Computed values

crystal, symmetry, method, result
Ag7Au, C2/m, DFT-PBEsol, density of states within about 0.2 eV of the Fermi energy 0.244 states/eV per atom; isotropic shear modulus μ (Hill approximation) 36.24 GPa; polycrystalline Young's modulus (Hill) 99.20 GPa; ν_VRH 0.369; polycrystalline longitudinal elastic wave velocity vl 3.837 km/s; transverse wave speed cT in a polycrystalline solid 1.749 km/s
tetragonal AgRb5O2Te, P4/mmm, DFT-HSE06, calculated Eg^dir 2.419 eV